Computed values

compound; space group; system; measured; theory; remark; result
La8Ge3AsTe4; R-3m; Se replacing Te (SeTe) (site 2 of 2), 1 out of 8; -; DFT-r2SCAN; -; substitution energy -0.58 eV
Ir3FeRu; -; (001)-oriented slab, with a thickness of about 10 Å, orientation given in the ordered crystal's own axes; -; DFT-PBEsol; -; net moment 0.32 μB/atom
Ti5Co2; P-1; Ta substituting for Ti (12-fold site), 1 in 20; -; PET-OMAD-S (machine-learned potential); -; substitution energy 0.39 eV
MgCdSSe; Pmn21; (100) surface, 4.2 Å film; -; DFT-r2SCAN; -; surface energy 0.41 J/m2
AlIrTaLi; F-43m; -; -; DFT-PBEsol; -; energy of formation -0.66 eV/atom
β1-Ni3Si; -; -; formation enthalpy = -148.5 kJ/mol (L12); DFT-HSE06; doubtful: it includes the strain energy of another functional's geometry; energy of formation -0.40 eV/atom
K2NiBr5; I4mm; Se substituting for Br (5-fold site), 1 in 20; -; DFT-r2SCAN; -; "net spin moment of the cell 3 μB; largest spin moment on one atom 0.966 μB"
Pd6Y2B; R-3m; (0001) face, 4.6 Å thick layer; -; DFT-r2SCAN; -; surface energy 1.31 J/m2